Compound	Symmetry	Functional	Electron band mass [m₀]
RbLiMgCl4	I4mm	PBEsol	0.45